## wollastonite (CaSiO3) (P-1)
DFT-PBEsol results
lattice constant a: 7.079 Å
lattice parameter b: 7.325 Å
unit-cell parameter c: 7.918 Å